Computed values

When interstitial O in amorphous In2O3 (at a site where it rests at charge 0 as a peroxide ion, with O bonded to In at 2.20 Å, In at 2.49 Å, In at 2.58 Å, In at 2.65 Å, and O bonded to In at 2.21 Å, In at 2.27 Å, In at 2.31 Å) is calculated with HSE06 hybrid DFT (remark: a learned potential made the glass; not checked against measurements, and a related check on crystals missed; a single hole may be bound too weakly; one site in one model; a lower form of another sort isn't counted), the (−/0) charge transition level below the CBM is -0.10 eV, the (2−/−) charge transition level below the CBM is 1.15 eV, the (−/0) charge transition level above the VBM is 2.02 eV and the (2−/−) charge transition level above the VBM is 0.77 eV.